Calculated properties

We ran r²SCAN on Zn3GeTe2F6 (C2) and found that its average ħω_LO is 30 meV.
When GeSi7 (P-43m) is calculated with r²SCAN, the average ħω_LO is 30 meV.
We ran r²SCAN on CuSc5S8 (F-43m) and found that its average ħω_LO is 45 meV.
When Ruddlesden-Popper Ba2ZrS4 is calculated with r2SCAN+rVV10 and r2SCAN, the average ħω_LO is 34 meV.
When Sr2WN3 (P-1) is calculated with r²SCAN, the average ħω_LO is 37 meV.
When InGa2N3 (Cc) is calculated with r²SCAN, the average ħω_LO is 82 meV.
When phospham (P212121) is calculated with r²SCAN, the average ħω_LO is 108 meV.
We ran r²SCAN on Rb3P6N11 (P4132) and found that its average ħω_LO is 51 meV.
When Ba2Zn2Sb2O (P63/mmc) is calculated with r2SCAN+rVV10 and r2SCAN, the average ħω_LO is 27 meV.
We ran r2SCAN+rVV10 and r2SCAN on Cu2CrS4 (I-42m) and found that its average ħω_LO is 46 meV.
When YSc2N3 (P-3m1) is calculated with r²SCAN, the average ħω_LO is 76 meV.
We ran r²SCAN on Rb2Ni3S4 (Fmmm) and found that its average ħω_LO is 13 meV.